{"compound": "amorphous InGaZnO4 with a low mass density of 5.24 g cm⁻³", "system": "In atom (bonded to 5 O; 3.45 Å from the defect) at interstitial H (charge -1; as H on metal; nearest metals Ga at 1.6 Å, Zn at 3.1 Å, Zn at 3.2 Å, Ga at 3.2 Å and Zn at 3.3 Å)", "method": "DFT-r2SCAN", "remark": "not checked against measurements; a learned potential made the glass; usually not the lowest form at this charge; without the cell's charged background, about 0.2 eV higher per unit of positive charge; with the core hole its sign may differ", "initial-state contribution to the In 1s binding energy shift from the average over In atoms in the defect-free film [eV]": -0.54, "initial-state contribution to the In 1s binding energy shift, referenced to the same atom with no defect present [eV]": -0.04}